* Al1 As2 Ga4 In1 P4 (010) surface (space group Cm, #8), film thickness 11.9 Å: HSE06@PBE theoretical band gap 1.45 eV
* monoclinic Ga<sub>3</sub>P<sub>2</sub>As (space group Cm, No. 8): GGA-PBEsol volume 20.9 Å³ per atom